We ran r2SCAN meta-GGA on Y2Zr2N3 (C2/m) and found that its theoretical energy band gap is 0.0 eV. When Ta₅NaRb₄O₁₅ (Pm, No. 6) is calculated with r²SCANh, the theoretical energy band gap is 3.5 eV.